Calculated properties

We ran PBE on CuAlCr2Se6 (copper aluminum chromium selenide) [#146] and found that its density of states within about 0.2 eV of the Fermi level is 0.549 states/eV per atom, its spin polarisation near the Fermi level is 51.39 % and its largest spin moment on one atom is 2.671 μB.
When SnGeS4 [Cmmm] is calculated with PBE+D3(BJ), the density of states within about 0.2 eV of the Fermi level is 0.156 states/eV per atom.
When WMo2 intermetallic [#69] (+3.6% shear strain between [100] and [001]) is calculated with PBE, the density of states within about 0.2 eV of the Fermi level is 0.572 states/eV per atom and the mean Fermi velocity is 7.256 10⁵ m/s.
We ran LDA on CuGaSe2 (copper gallium selenide) [#123] (+3% uniaxial strain along [001]) and found that its density of states within about 0.2 eV of the Fermi level is 0.415 states/eV per atom and its mean Fermi velocity is 7.337 10⁵ m/s.